Calculations on a shorted MIM capacitor with a wurtzite Al0.67Sc0.33N(0001) dielectric and Mo(110) electrodes (8 cation planes thick, ordered alloy with zigzag chains of the rarer cation, bcc Mo strained to fit the film, single domain, with Si in place of all the outermost cations at its top interface, polarized away from the top interface) with LDA on r2SCAN+rVV10 geometries (remark: the same calculation in HSE06 missed its lab check; an interface reacted) yield an electron barrier (interface that the polarization points away from) of 0.50 eV, an electron barrier (interface that the polarization points toward) of 1.03 eV, a hole barrier (interface that the polarization points away from) of 2.14 eV and a hole barrier (interface that the polarization points toward) of 1.61 eV.
Calculations on Ti on Mg's site next to interstitial H in MgO (space group Fm-3m) (charge 0, C3v symmetry, atom: the defect's H, with 1 Ti, 3 Mg and 3 O as neighbours) with r²SCAN yield an on-site force constant (stiffest axis, with all other atoms held) of 15.3 eV/Å², an on-site force constant (middle axis, with all other atoms held) of 8.83 eV/Å², an on-site force constant (softest axis, with all other atoms held) of 8.43 eV/Å² and a harmonic zero-point energy with H less that with D of 91 meV.
Calculations on N2 O1 Si2 (space group #36) (sinoite-type structure with c < b < a, uniaxial tensile loading along [001], all other stress components relaxed to zero) with r²SCAN yield a strain energy (at 15% tensile strain) of 253.4 meV/atom, a strain energy (at 17.5% tensile strain) of 334.0 meV/atom, a strain energy (at 20% tensile strain) of 419.0 meV/atom, a strain energy (at 22.5% tensile strain) of 504.2 meV/atom and a strain energy (at 25% tensile strain) of 584.6 meV/atom.
With optB88-vdW//rev-vdW-DF2, we obtain for the dissociation of adsorbed HI into adsorbed H and I on Mo(110) with 4.5 preadsorbed N(CH3)2 per nm² (surface cell area 1.12 nm²) (remark: the same calculation in rev-vdW-DF2 missed its lab check on clean surfaces' barriers; the layer rearranges into a higher form than its reference, and a lower one may exist; the saddle is mainly another motion than the bond's breaking) an activation barrier from the adsorbed reactant of 0.27 eV and a reverse activation barrier from the separately adsorbed products of 2.61 eV.
Calculations on V2AlC (vanadium aluminum carbide) (space group #194) (MAX phase, uniaxial tension along [10-10], all other stress components relaxed) with r²SCAN yield a distance between the V-C neighbours that the load stretches most (at 27.5% tensile strain) of 2.454 Å, a distance between the V-C neighbours that the load stretches most (at 30% tensile strain) of 2.498 Å and a distance between the V-C neighbours that the load stretches most (at 32.5% tensile strain) of 2.542 Å.
Calculations on an O atom (bonded to 1 In and 3 Ga; 3.10 Å from the defect) at an O vacancy (charge +2; the missing O was bonded to 3 Ga; nearest metals Ga at 2.0 Å, Ga at 2.0 Å, Ga at 2.3 Å, Ga at 2.8 Å and Ga at 3.0 Å) in amorphous In-Ga oxide (In:Ga = 1:5) with r²SCAN (remark: such values missed their lab check; a learned potential made the glass) yield a quadrupole coupling C_Q of ¹⁷O of -2.88 MHz and a field-gradient asymmetry η of 0.51.
With r2SCAN-D4//ωB97X-D3(BJ), we obtain for the reactant complex of the gas-phase protolysis MnCp2 + CH3C(O)OH → Mn(CH3C(O)O)Cp + CpH (sextet) (remark: not checked against measurements; a ground state's spin is unsure) an enthalpy at 298 K relative to the separated reactants of -36.7 kJ/mol.
With r2SCAN+rVV10, we obtain for the band of the skeletal bend at CH bonded to two C and Ir (mixed with the bend of IrH bonded to 9 Ir; the 3rd highest in wavenumber of 3 such; 2 modes per cell) at the reacting site before the step C5H5* + H* → CpH (earlier: CpH dissociates at a bond to H) on adsorbate-free Ir(111) (cell area 1.0 nm²) (remark: such values missed their lab check in r2SCAN+rVV10) a harmonic wavenumber of the band's lowest mode of 403 cm-1 and a harmonic wavenumber of the band's highest mode of 426 cm-1.
Calculations on the etch step (*Ge)2(*GeH)Ge• + HF(g) → (*Ge)2(*GeH)GeF + H(g) (the dangling bond taking F from HF) on (2×1) Ge(100) with one hydrogen atom chemisorbed on each atom of the surface dimers (1.28 nm² surface cell) with r2SCAN+rVV10 yield a length of the new Ge-F bond in the product of 1.77 Å.
Calculations on an F atom (in F5W; bonded to W; accepting an H bond from O; one of 4 alike) of the adsorbed product of the step O-H* + WF6 → O-WF5* + HF on hydroxylated (010) face of beta-Ga2O3 bearing 5.8 terminal and 5.8 bridging OH groups per square nanometer (0.73 nm⁻² coverage) with PBEsol ΔSCF on r2SCAN+rVV10 geometries (remark: its lab check passed, but had no case like this; the product may have lower forms) yield a core-level F 1s binding energy (from the vacuum level of the adsorbate-free surface, calibrated to one measured line) of 690.92 eV.
Calculations on hexafluoroacetylacetone (enol) adsorbed on Si(111), with one CH3 on each top Si atom (non-dissociative adsorption, θ = 0.87 nm⁻²) with rev-vdW-DF2//r2SCAN+rVV10 (remark: not checked against measurements) yield an adsorption energy (negative if bound) of -0.41 eV.
With rev-vdW-DF2, we obtain for IrCl(CO)3 adsorbed on Si-terminated IrSi(011) (axes b < a < c) precovered with 3.8 N(CH3)2 per nm² (surface cell area 1.57 nm²) (remark: this method missed its lab check on clean surfaces; it may split as it lands; an adsorbed state may be short-lived; it binds differently on the clean surface) a change in adsorption energy from the clean surface (positive if weaker) of 0.67 eV.